Simulation summary

According to PET-OMAD-S (machine-learned potential), ZnAl2Te4 (I-4) has a Hill shear modulus of 20.31 GPa, a Young's modulus (Voigt–Reuss–Hill average) of 50.42 GPa, a C11 of 49.05 GPa, a C12 of 21.80 GPa, a C13 of 24.97 GPa and a C33 of 50.97 GPa.